formula & space group & theory & remark & electron band mass [m_e] \\
\hline
MgLaCuP2 & P3m1 & PBEsol & - & 0.47 \\
Sn2SiS3Se3 & P3m1 & HSE06+D3(BJ) & - & 0.48 \\
monoclinic InGeS3 & C2/m & mBJ & - & 0.38 \\
Ca4GeS5 & I4 & PBEsol & doubtful & 0.43 \\
trigonal Au2TiF6 (gold titanium fluoride) & P-31m & r²SCAN & doubtful & 0.82 \\
rhombohedral CsLaSeTe & R3m & PBEsol & - & 0.53 \\
rhombohedral ordered Ga0.2Al0.8P0.8As0.2 & R3m & PBEsol+D3(BJ) & - & 0.33 \\
As2ZrO5 & Cmc21 & optB86b-vdW & - & 1.05 \\
monoclinic ordered Hg0.5Zn0.5Se0.5S0.5 & Cc & r²SCAN & - & 0.08 \\
rhombohedral Cu3TaSe3Te & R3m & AM05 & - & 1.04 \\
SrCa2TeSe2 & Cm & GLLB-SC & doubtful & 0.39 \\
orthorhombic InGa3Al2P6 (indium gallium aluminum phosphide) & Pmm2 & TASK & doubtful & 0.31 \\